Calculated properties

r2SCAN+rVV10 run on isolated slab of 5 cation layers cleaved from bulk Fm-3m fluorite CeO₂ parallel to (111), surface loading of 5 H₂O for every 51 Å² of each face (remark: this method missed its lab check) finished: surface energy (mean of both faces, relative to the crystal and free H2O at 0 K) = -0.30 J/m2, energy change from the bare film (per H2O taken up, negative if favorable) = -0.861 eV